Calculated properties

Task: estimate the r2SCAN+rVV10 result for the reaction Br(g) → Br(surface) on Br adsorbed on clean Si(111)-2×2 (adatom and rest-atom structure), 1.3 atoms/nm² (1.53 nm² cell) (remark: this method missed its lab check on metals).
Answer: mean reaction energy between zero coverage and this coverage -3.60 eV

Task: estimate the RPBE//r2SCAN+rVV10 result for the reaction HF(g) → F(surface) + 1/2 H2(g) on bare GaN(10-10) following fluorine adsorption, 8.1 × 10¹⁴ cm⁻² F added (0.99 nm² cell) (remark: not checked against measurements; a rebuilt layer, which a real surface needn't reach).
Answer: mean reaction energy between zero coverage and this coverage -0.51 eV

Task: estimate the RPBE//r2SCAN+rVV10 result for the reaction H(surface) + HCl(g) → Cl(surface) + H2(g) on diamond(100)-(2×1), with one H on each dimer atom, after replacing 11.9 H per nm² by Cl (1.01 nm² cell) (remark: r2SCAN+rVV10 missed its lab check on metals).
Answer: mean reaction energy between zero coverage and this coverage 1.97 eV and average reaction energy from 7.9 per nm² to this coverage 3.59 eV

Task: estimate the rev-vdW-DF2//r2SCAN+rVV10 result for the reaction O(surface) + 2 HF(g) → 2 F(surface) + H2O(g) on initially bare monoclinic WO3(001), after replacing 3.7 O per nm² by 2 F each (1.08 nm² cell) (remark: not checked against measurements; a rebuilt layer, which a real surface needn't reach).
Answer: mean reaction energy between zero coverage and this coverage -0.75 eV and average reaction energy from 2.8 per nm² to this coverage -0.91 eV

Task: estimate the r2SCAN+rVV10 result for the reaction HF(g) → F(surface) + 1/2 H2(g) on initially bare Rh(111), after adsorbing 8.0 F per nm² (0.75 nm² cell) (remark: this method missed its lab check; r2SCAN+rVV10's magnetism here may be an artefact).
Answer: mean reaction energy between zero coverage and this coverage 0.09 eV

Q: What does RPBE//r2SCAN+rVV10 give for the reaction Cl(surface) + 1/2 F2(g) → F(surface) + 1/2 Cl2(g) on Ge(100)-(2×1):Cl (one Cl on each dimer atom) with 1.6 Cl per nm² replaced by F (1.28 nm² cell) (remark: r2SCAN+rVV10 missed its lab check on metals)?
A: The mean reaction energy between zero coverage and this coverage is -1.55 eV.

Task: estimate the RPBE//r2SCAN+rVV10 result for the reaction 1/2 O2(g) → O(surface) on initially bare Ag(111), after adsorbing 13.9 O per nm² (0.86 nm² cell) (remark: r2SCAN+rVV10 missed its lab check; a rebuilt layer, which a real surface needn't reach).
Answer: mean reaction energy between zero coverage and this coverage 0.00 eV and average reaction energy from 10.4 per nm² to this coverage 0.16 eV

Q: What does RPBE//r2SCAN+rVV10 give for the reaction HF(g) → HF(surface, split or whole) on tetragonal SrTiO3(001) surface with SrO termination, bare to begin with, plus 0.8 adsorbed HF per nm² (1.21 nm² cell) (remark: not checked against measurements)?
A: The mean reaction energy between zero coverage and this coverage is -1.96 eV.

Task: estimate the RPBE//r2SCAN+rVV10 result for the reaction HF(g) → HF(surface, split or whole) on fluorinated monoclinic HfO2(001), with 7.6 bridging F per nm², after adsorbing 1.9 HF per nm² (1.05 nm² cell) (remark: not checked against measurements; the starting surface has a lower form).
Answer: mean reaction energy between zero coverage and this coverage -1.06 eV and average reaction energy from 0.9 per nm² to this coverage -1.13 eV

Task: estimate the rev-vdW-DF2//r2SCAN+rVV10 result for the reaction H2S(g) → S(surface) + H2(g) on initially clean Ir(100) after adsorption of 3.4 S atoms per nm² (1.18 nm² cell) (remark: r2SCAN+rVV10 missed its lab check).
Answer: mean reaction energy between zero coverage and this coverage -2.79 eV

Task: estimate the rev-vdW-DF2//r2SCAN+rVV10 result for the reaction O(surface) + 1/2 S2(g) → S(surface) + 1/2 O2(g) on initially bare α-quartz SiO2(0001), closed by siloxane bridges, after replacing 7.0 O per nm² by S (1.44 nm² cell) (remark: not checked against measurements).
Answer: mean reaction energy between zero coverage and this coverage 2.81 eV

Q: What does r2SCAN+rVV10 give for the reaction O(surface) + 2 HCl(g) → 2 Cl(surface) + H2O(g) on α-MoO3(010) (initially bare) after replacement of 3.1 O/nm² with 2 Cl per O (1.29 nm² cell) (remark: not checked against measurements; a rebuilt layer, which a real surface needn't reach; the slab may be too thin)?
A: The mean reaction energy between zero coverage and this coverage is -0.02 eV and the average reaction energy from 1.5 per nm² to this coverage is -0.32 eV.

Q: What does r2SCAN+rVV10 give for the reaction HCl(g) → Cl(surface) + 1/2 H2(g) on initially bare Co(0001), after adsorbing 19.0 Cl per nm² (0.63 nm² cell) (remark: this method missed its lab check; a lower structure may exist; a rebuilt layer, which a real surface needn't reach)?
A: The mean reaction energy between zero coverage and this coverage is -0.82 eV.

Q: What does HSE06//r2SCAN+rVV10 give for the reaction O(surface) + 1/2 S2(g) → S(surface) + 1/2 O2(g) on initially bare rutile GeO2(110), after replacing 3.7 O per nm² by S (1.07 nm² cell) (remark: not checked against measurements; a rebuilt layer, which a real surface needn't reach; sensitive to the slab's thickness)?
A: The mean reaction energy between zero coverage and this coverage is 1.77 eV.

Task: estimate the HSE06//r2SCAN+rVV10 result for the reaction OH(surface) + 1/2 F2(g) → F(surface) + 1/2 O2(g) + 1/2 H2(g) on hydroxylated MgO(111) with 9.8 of its 13.1 bridging OH groups per nm² replaced by F (0.92 nm² cell) (remark: not checked against measurements).
Answer: mean reaction energy between zero coverage and this coverage -1.08 eV

Q: What does RPBE//r2SCAN+rVV10 give for the reaction HCl(g) → Cl(surface) + 1/2 H2(g) on bare RuAl(110) following chlorine adsorption, 16.0 × 10¹⁴ cm⁻² Cl added (1.00 nm² cell) (remark: r2SCAN+rVV10 missed its lab check; a rebuilt layer, which a real surface needn't reach; r2SCAN+rVV10's magnetism here may be an artefact)?
A: The mean reaction energy between zero coverage and this coverage is -0.53 eV.